When hexagonal ruthenium (Ru) (P6_3/mmc, No. 194) (pure shear stress on the (11-20) plane in the [0001] direction) is calculated with r²SCAN, the relative volume change at 1.4% shear strain is 0.0 %, the relative volume change at 3.5% shear strain is 0.1 %, the relative volume change at 7% shear strain is 0.3 % and the relative volume change at 10.5% shear strain is 0.7 %.
We ran rev-vdW-DF2//r2SCAN+rVV10 on the reaction O-BCl2* + H2O → O-BCl(OH)* + HCl (co-reactant's ligand exchange; following O-H* + BCl3 → O-BCl2* + HCl; the grafted B is bonded to one O of the surface) on hydroxylated α-Al2O3 (0001) with a bridging OH density of 15.3 nm⁻² (simulation box cross-sectional area: 1.37 nm2) (remark: not checked against measurements) and found that its ΔE_ads of the pre-reaction complex (negative when bound) is -0.66 eV, its reaction energy from separated reactants to separated products is -0.58 eV, its ΔE_rxn (separated reactants → separated products, best site found) is -0.69 eV, its reaction energy ΔE from non-interacting reactants to adsorbed products, desorption not included is -1.02 eV and its ΔE_des (gaseous product) is 0.44 eV.